DFT results

crystal	system	functional	remark	result
β-Si3N4(0001) with 6.0 NH2 and 6.0 NH per nm²	band of the scissor of NH2 bonded to Si (2 modes per cell) at the reacting site after the step N-H* + Si(nPr)Cl3 → N-Si(nPr)Cl2* + HCl, 1.5 nm² cell	DFT (PBEsol)	not checked against measurements; the product may have lower forms; rough, from few k-points	per-cell infrared absorption intensity summed over x and y in the surface plane 4.4 km/mol
a-SiO₂ (4.1 OH/nm²)	band of the Si-O stretch of OH bonded to Hf and Si (one mode per cell) at the reacting site after the step O-H* + HfCl4 → O-HfCl3* + HCl, lateral cell size 1.5 nm²	r²SCAN+rVV10	not checked against measurements; one small patch, and a learned potential made the glass; the product may have lower forms	absolute IR intensity A per cell (E-field perpendicular to the surface) 16 km/mol
Si(110) slab with H atoms on the remaining surface sites	band of the rock of SiH2 bonded to Cl and Ge (one mode per cell) at the reacting site after the step SiH2Cl2(g) → SiH2Cl* + Cl* (at two bonded surface atoms (bare Si and bare Ge)), lateral cell size 1.3 nm²	rev-vdW-DF2	not checked against measurements; the product may have lower forms	absolute IR intensity A per cell (E-field perpendicular to the surface) 1.0 km/mol
a-InGaZnO₄ (6.9 OH/nm²)	band of the O-H stretch of OH bonded to two Zn (one mode per cell) at the reacting site before the step O-H* + WF6 → O-WF5* + HF, lateral cell size 1.2 nm²	rev-vdW-DF2	not checked against measurements; one small patch, and a learned potential made the glass	absolute IR intensity A per cell (E-field perpendicular to the surface) 18 km/mol
hydroxylated m-HfO₂(001) surface at a bridging OH coverage of 7.6 nm⁻²	band of the O-H stretch of hydrogen-bonded OH bonded to two Hf (the lower in wavenumber of 2 such; one mode per cell) at the reacting site before the step O-H* + O-HfCl3* → (O)2HfCl2* + HCl (earlier: HfCl4 binds at O-H and loses Cl as HCl; one surface proton had also moved), lateral cell size 1.1 nm²	r²SCAN+rVV10	not checked against measurements	absolute IR intensity A per cell (E-field perpendicular to the surface) 0.2 km/mol